First-principles data

MgGa2Se2Te2 [C2, No. 5] by MACE-MPA-0 (machine-learned potential) => compression modulus 32 GPa
ordered MgS0.4Te0.6 [I-4m2, No. 119] by PBEsol => compression modulus 42 GPa